{"formula": "ZrMoAl", "sg": "Cmcm", "xc": "DFT-r2SCAN", "energy of formation [eV/atom]": -0.37}
{"formula": "zirconium tantalum carbide (ZrTa₅C₆)", "sg": "C2/m", "xc": "DFT-r2SCAN", "bulk modulus [GPa]": 321}
{"formula": "MgZr8", "sg": "Cmcm", "case": "(001) surface", "xc": "DFT-PBEsol", "surface energy [J/m2]": 1.62}
{"formula": "θ-TaN", "sg": "P-6m2", "lab value": "TaN (phase not stated): formation enthalpy -252.3 kJ/mol (298 K)", "xc": "DFT-r2SCAN", "energy of formation [eV/atom]": -1.34}
{"formula": "La₃ScAl₈ intermetallic", "sg": "R3m", "xc": "DFT-r2SCAN", "density [g/cm³]": 4.39, "energy above competing phases [meV/atom]": 37, "cohesive energy [eV/atom]": 4.21, "states at Fermi level [per eV per atom]": 0.70}
{"formula": "Y2MgGe2", "sg": "Cmmm", "xc": "DFT-r2SCAN", "energy of formation [eV/atom]": -0.70}
{"formula": "hafnium zinc germanide (Hf₂₄ZnGe₁₅)", "sg": "Imm2", "xc": "DFT-r2SCAN", "bulk modulus [GPa]": 141}
{"formula": "tantalum metal", "sg": "Pm3̄m", "case": "NM calculation", "lab value": "Ta (Im-3m): density 16.66 g/cm³ (polycrystal, machined from rod, 99.78% Ta), cohesive energy 186.8 kcal/mol (298 K)", "xc": "DFT-r2SCAN", "density [g/cm³]": 16.48, "cohesive energy [eV/atom]": 7.90, "states at Fermi level [per eV per atom]": 1.278}